LaRuSn [C2/m]
functional: PET-OMAD-S (machine-learned potential)
E_f: -0.58 eV atom⁻¹

ordered Mg0.2Cd0.8Se [I-4, No. 82], (100) slab, t_film = 4.8 Å
functional: HISS
IP: 6.77 eV

ZnGa2SSe3 [P1], Au substituting for Zn, 1 in 5
functional: PBEsol+D3(BJ)
remark: doubtful: it includes the strain energy of another functional's geometry
substitution energy E_sub: 2.50 eV

ZnO [R3m, No. 160]
functional: hybrid DFT (HSE06)
calculated largest energy gap near the Fermi level: 2.498 eV
calculated electronic gap between occupied and empty levels: 2.498 eV
lab value: ZnO (wurtzite, P63mc): band gap = 3.37 eV

IrSiTe [P2_1/c, No. 14]
functional: TASK
harmonic mean of the directional hole effective masses: 0.336 m_e

MgP2 [Pna2_1, No. 33], neutral missing phosphorus atom (V_P) (site 2 of 2), 48-atom supercell, Mg-rich conditions
functional: MACE-MPA-0 (machine-learned potential)
formation enthalpy: 0.99 eV

WMo3S2Se6 [Pm], neutral S vacancy (next to 1 Mo and 2 W), 24-atom cell, from the pure elements
functional: r2SCAN+rVV10
formation enthalpy: 3.85 eV

Fe4Zn3 [I4/mmm, No. 139]
functional: DFT-PBEsol
unit-cell parameter a: 2.892 Å
lattice constant c: 19.97 Å
density: 8.344 g cm⁻³
average nearest-neighbor distance ⟨d_NN⟩: 2.434 Å
shortest interatomic distance: 2.357 Å

La2Pt2Pd4B [I4/mmm, No. 139]
functional: MVS
calculated band gap: 0.00 eV

CaMg2La [Fm-3m, No. 225], neutral antisite magnesium on the calcium sublattice (Mg_Ca), 32 atoms per supercell
functional: r2SCAN+SOC
density of electronic states g(E) within roughly 0.4 eV on either side of the Fermi level: 0.787 states/eV per atom

KNaGe2As2 [P3m1, No. 156], (11-20) slab, t_film = 5.7 Å
functional: hybrid DFT (HSE06)
average nearest-neighbor distance ⟨d_NN⟩: 2.640 Å
slab thickness between the outermost nuclei: 5.123 Å
shortest interatomic distance: 2.335 Å

Ga4Se3S [C2/m], neutral Se-on-Ga antisite (site 4 of 4), 32-atom cell
functional: HSE06+D3(BJ)
calculated electronic gap between occupied and empty levels: 0.878 eV
total spin moment per cell: 1 μB
maximum local spin moment: 0.394 μB